{"compound": "Sr₂VN₃", "space_group": "C2/c", "method": "the study of doping limits (r²SCAN, against HSE06's band edges)", "n-type doping limit below the conduction-band bottom [eV]": -0.91, "p-type doping limit above the valence-band top [eV]": 0.46, "lower doping limit [eV]": -0.91}
{"compound": "Zr2CoNi6", "space_group": "C2/m", "method": "DFT-r2SCAN", "elongation of the equilibrium shape": 1.02, "flatness of the equilibrium shape": 1.02, "share of the equilibrium shape on its main form of face [%]": 15, "mean surface energy of the equilibrium shape [J/m²]": 2.342, "formation energy of a 5 nm particle [eV per atom]": -0.126, "sphericity of the equilibrium shape": 0.96}
{"compound": "MgInGaTe₄", "space_group": "I4̄", "method": "r²SCAN+rVV10", "energy of formation [eV/atom]": -0.59}
{"compound": "Zr₃₆Ge₁₇BiN₁₈", "space_group": "P6̄m2", "method": "DFT-r2SCAN", "density [g/cm³]": 7.19, "energy above competing phases [meV/atom]": 150, "cohesive energy [eV/atom]": 6.25, "states at Fermi level [per eV per atom]": 0.38}
{"compound": "HfTaV₄(111)", "space_group": "F4̄3m", "method": "DFT-r2SCAN", "surface energy [J/m2]": 2.44}
{"compound": "RbLaFe4As4", "space_group": "P4/mmm", "method": "DFT-r2SCAN", "shear modulus [GPa]": 30, "Young's modulus [GPa]": 76}
{"compound": "Zn2SiSe4", "space_group": "I-4", "system": "(102) surface", "method": "DFT-r2SCAN", "surface energy [J/m2]": 0.53}
{"compound": "Ta7Co6", "space_group": "R-3m", "method": "DFT-r2SCAN", "energy of formation [eV/atom]": -0.15}
{"compound": "Co6Si2B", "space_group": "P-62m", "system": "dilute As solute", "method": "DFT-r2SCAN", "heat of solution of As [eV]": 0.17, "heat of solution of As at saturation [eV]": 0.59, "change of volume by one atom of As [Å³]": 2.8}
{"compound": "MgPdSn", "space_group": "F4̄3m", "method": "DFT-r2SCAN", "shear modulus [GPa]": 31, "Young's modulus [GPa]": 82}
{"compound": "Fe₅Ni₆Ge", "space_group": "Immm", "method": "DFT-r2SCAN", "largest atomic moment [μB]": 3.02, "magnetisation [T]": 1.55, "size of the spin polarisation at Fermi level [%]": 41, "lead of parallel spins over the best other order [meV per magnetic atom]": 45}
{"compound": "RhCu₆", "space_group": "R3̄m", "method": "DFT-r2SCAN", "density [g/cm³]": 9.67, "energy above competing phases [meV/atom]": 38, "cohesive energy [eV/atom]": 4.08, "states at Fermi level [per eV per atom]": 0.31}